Calculated properties

According to vdW-DF-cx, antiperovskite Mg3NSb (+0.8% isotropic strain within the (001) plane) has a strain energy of 1.174 meV atom⁻¹ and a mean in-plane normal stress in the tension-positive convention of 1.328 GPa.
At the r2SCAN level, La3CuSnSe7 (space group P63) (uniaxial [11-20] strain of -4.5%) shows a strain energy of 8.888 meV atom⁻¹ and a σ (uniaxial, tension positive) of -2.012 GPa.